DFT results

Calculations on K at an interstitial site complexed with substitutional C on the O site in quartz (SiO2) [No. 154] (net spin moment: 2 μB for charge +1, 1 μB for charge 0, metastable defect configuration for charge +1) with HISS (remark: this method missed its lab check) yield a (0/+) level relative to the valence band maximum of 2.95 eV and a donor ionization energy (0/+) of 6.02 eV.

Calculations on O interstitial near the interfaces of Hf0.5Zr0.5O2 on SiO2 on Si(001) (4.6 Å into the amorphous Hf0.5Zr0.5O2 from interface 3, the second interface of SiO2 with Hf0.5Zr0.5O2, bonded to 1 Hf + 2 Zr at charge -2) with HISS (remark: one site in one model; shallow levels aren't counted) yield a single stable charge state over the full range of E_F in the Si gap of -2 e.